{"compound": "RbTaBr6", "space_group": "R-3m, no. 166", "method": "r2SCAN", "V/N [A^3/atom]": 34.9}
{"compound": "Ba2CoCuN", "space_group": "P4/mmm, no. 123", "method": "BEEF-vdW", "V/N [A^3/atom]": 23.7}
{"compound": "Ca2Ge3O8", "space_group": "C2/m", "method": "r2SCAN", "V/N [A^3/atom]": 11.7}
{"compound": "Ge3Bi2Se3Te3", "space_group": "R3m, no. 160", "method": "r2SCAN+rVV10", "V/N [A^3/atom]": 27.9}